Calculated properties

bare wurtzite ZnO(10-10), ordered monolayer of the carboxylic acid C7H5F9O2 (R-COOH → RCOO* + H*, R = 1H,1H,2H,2H-perfluorohexyl, H* on a surface anion), 1.99 molecules per nm², 1 per cell
functional: r2SCAN+rVV10 on rev-vdW-DF2 geometries
remark: this kind of calculation missed its lab check; such changes were mostly too negative
ΔWF upon coating (vacuum-level offset, band bending not included): 0.16 eV